Calculated properties

| formula | space group | method | result |
|---|---|---|---|
| SrCs₂As₂O₆ | #166 | r2SCAN | E_form -2.01 eV per atom |
| SnPdTi₂ | #123 | r2SCAN | logarithmic volume derivative of the magnetic moment 0.54; incompressibility K 135 GPa |
| PbFe3O(PO4)3 | P21/m | r2SCAN+U | electron effective mass mn* (density of states) 5.3 m0; 300 K effective density of conduction-band states NC 3.1e+20 cm⁻³; E(next same-spin CB) − E(lowest CB) 0.00 eV; separation between Ec↑ and Ec↓ 0.63 eV; mh 2.8 m0; valence-band density-of-states effective mass 3.2 m0 |
| BiVSbO6 | C2/c | r2SCAN+U | Curie point Tc 2.1 K; mean-field transition temperature TMF 3.1 K; Weiss temperature 3.1 K; spin-wave bandwidth 2.6 meV; spin-wave stiffness constant D 4.5 meV Å²; exchange constant A 0.02 pJ/m |